DFT results

| compound | symmetry | method | unscreened free-electron (Drude) plasma energy [eV] | minimum unscreened plasma energy over polarizations [eV] | lowest plasmon energy [eV] | solar absorptance at zero transmittance [%] | fraction of daylight transmitted by a 10-nm-thick film [%] | spectral width of the hyperbolic regime [eV] |
|---|---|---|---|---|---|---|---|---|
| tin telluride (SnTe2) | P-3m1 | r2SCAN+rVV10 | 2.16 | 1.98 | 15.72 | 55 | 35 | 0.00 |